Computed values

Crystal  Symmetry  Case  Functional  Remark  Surface energy [J/m2]
V-W compound VW  Cmmm  (100)-oriented surface, film 4.6 angstroms in thickness  r²SCAN+D3(BJ)-ATM  doubtful: it includes the strain energy of another functional's geometry  4.11
CoS2Cl2(001) surface  C2/m  film 7.0 angstroms in thickness  DFT-LDA  doubtful: it includes the strain energy of another functional's geometry  0.45
TaPt  P4/mmm  (101) surface, 18.4 Å film  HSE  doubtful: it includes the strain energy of another functional's geometry  2.52
Zr2PtSi2  Immm  (100) surface, 7.6 Å film  r²SCAN+SOC  doubtful: it includes the strain energy of another functional's geometry  2.33